With WC, we obtain for Mn1 O6 Sn1 Ti2 [R3, no. 146] a largest on-site spin moment of 4.085 μB.
Calculations on KYMnO4 [Pbcm] with DFT-r2SCAN yield a largest on-site spin moment of 2.760 μB.
With DFT (LDA), we obtain for MnPbCl6 [R3] (on the lattice of MnGeCl6) a largest on-site spin moment of 2.595 μB.
With revPBE, we obtain for perovskite TiFeO₃ (+2% biaxial strain in the (100) plane) (remark: not the ground state) a largest on-site spin moment of 3.678 μB. As measured, unstrained TiFeO3 (R-3) has an ordered moment of 4 μB (for Fe, approximate, neutron diffraction).
With DFT-PBE, we obtain for Mo1 N2 V1 [R3̄m, no. 166] (on the lattice of TaMoN2) (remark: doubtful) a largest on-site spin moment of 1.290 μB.
With PBE+U, we obtain for Na4BiVO6 [C2/c] a largest on-site spin moment of 1.790 μB.
Calculations on Ba3 Mn1 Sb3 [Cmce, no. 64] with DFT-PBE yield a largest on-site spin moment of 3.700 μB.
With DFT-PBE, we obtain for Mn1 O4 Se1 [Cmcm, no. 63] (spins alternating (001) planes) a largest on-site spin moment of 4.011 μB and an energy relative to the FM-initialized state of -43.86 meV per Mn atom. As measured, Mn1 O4 Se1 (α, NiSO4 type, Cmcm) has an ordered moment of 4.76 μB (for Mn, 5 K, neutron diffraction).